- hydroxylated (-111) face of monoclinic-phase HfO₂ bearing 2.3 terminal and 2.3 bridging OH groups per square nanometer, surface Hf atom (bonded to 6 O, and to C of the adsorbate; 1.5 Å below the adsorbate-free surface's top heavy atom) beside intact adsorbed InMe3, coverage 0.76 per nm²: r²SCAN ΔSCF on r²SCAN+rVV10 geometries (remark: its lab check passed, but had no case like this; less sure for a transition metal in a compound) Hf 4f7/2 BE shift from the substrate signal -0.04 eV, Hf 4f7/2 initial-state shift vs. the substrate line -0.03 eV, Hf 4f7/2 core-level shift from the substrate line (final-state part only) -0.01 eV
- OH-terminated α-cristobalite SiO₂(101) bearing 4.9 single Si–OH groups per square nanometer, Hf atom (in C10H11HfO; bonded to O and 10 C, and to O of the surface) of the adsorbed product of the step O-Hf(C5H5)2Cl* + H2O → O-Hf(C5H5)2(OH)* + HCl (earlier: HfCp2Cl2 binds at O-H and loses Cl as HCl), coverage 0.61 per nm²: HSE06 ΔSCF on r²SCAN+rVV10 geometries (remark: not checked against measurements; the product may have lower forms; less sure for a transition metal in a compound) core-level Hf 4f7/2 binding-energy shift (relative to Hf bonded to 2 Cl and 10 C in gaseous HfCp2Cl2) -0.21 eV